Simulation summary

| Crystal | Space group | System | measured | Theory | Result |
|---|---|---|---|---|---|
| TiFe2In | P4/mmm | - | - | BEEF-vdW | average DOS within approximately ±0.2 eV of the Fermi level 0.834 states/eV per atom; mean magnitude of the group velocity on the Fermi surface 1.887 10⁵ m/s; spin polarisation near the Fermi level -67.65 %; maximum site-projected spin moment 0.889 μ_B; magnetocrystalline anisotropy K per atom (K > 0 for an easy axis) -0.024 meV per atom; uniaxial magnetocrystalline anisotropy constant K$_{u}$ (positive for easy axis) -0.280 MJ/m³ |
| A15 Nb$_{3}$Pt | - | - | band gap = 0 eV (A15, a metal, no gap) | PBEsol+DMFT | computed bandgap energy 0.0 eV |
| Ta$_{2}$NbGe$_{2}$ | P4/mbm, tetragonal | - | - | PBEsol | elastic constant C$_{33}$ 293.9 GPa; elastic constant C$_{44}$ 132.6 GPa; ν$_{H}$ 0.285; polycrystalline P-wave velocity 5.231 km s⁻¹; polycrystalline transverse sound velocity 2.866 km s⁻¹; elastic Debye temperature θ$_{D}$ 375.1 K |
| K$_{2}$LiP | Cmcm, orthorhombic | - | - | PBEsol | computed smallest direct gap 1.159 eV |
| Pt4In3Al | I4/mmm | - | - | PBEsol | ρ$_{calc}$ 14.29 g/cc; average nearest-neighbor distance 2.754 Å; lattice parameter along the a axis 4.461 Å; unit-cell edge length c 13.45 Å; mean bond length between the Al site and its 8 nearest neighbours 2.717 Å |
| ordered Ga$_{0.5}$In$_{0.5}$P$_{0.5}$As$_{0.5}$ | Pmm2, orthorhombic | at p = 2 GPa | - | GW (G₀W₀@HSE06) | computed smallest direct gap 1.530 eV |
| C$_{6}$H$_{4}$N$_{2}$O$_{4}$ | P2$_{1}$/c, monoclinic | - | - | HISS | computed smallest direct gap 3.905 eV |
| IrCo$_{5}$Al$_{6}$ | Cmmm, orthorhombic | - | - | r²SCAN | volume 12 Å^3/atom |